Calculated properties

Task: estimate the optPBE-vdW result for a (101) slab of GaTi3N (space group P4/mbm) (slab thickness = 13.5 Å).
Answer: work function 3.60 eV

Q: What does r2SCAN give for a (10-10) slab of triiron aluminide (space group P63/mmc) (slab thickness = 8.8 Å)?
A: The work function is 4.51 eV.

Q: What does HSE06 give for a neutral Ru vacancy defect in a sheet of ruthenium monosulfide (simulation box of 36 atoms) (remark: doubtful)?
A: The work function is 4.79 eV.

Q: What does r2SCAN give for a (001) film of Ca8Mg2Rh (about 13 Å thick (on the ordered crystal's own axes))?
A: The work function is 2.92 eV.

Q: What does HSE12s give for a (110) slab of BiAu2Mg (space group P4/mmm) (slab thickness = 7.3 Å)?
A: The work function is 4.16 eV.

Q: What does HSE12s give for a (11-20) slab of AlTi4SiN2 (space group P-6m2) (slab thickness = 7.4 Å)?
A: The work function is 3.31 eV.

Q: What does r2SCAN give for a (100) slab of Ni3W (space group I4/mmm) (slab thickness = 8.9 Å)?
A: The work function is 4.95 eV.

Q: What does r2SCAN+D3(BJ)-ATM give for a (010) slab of In3Ir (space group Cmcm) (slab thickness = 9.6 Å)?
A: The work function is 4.04 eV.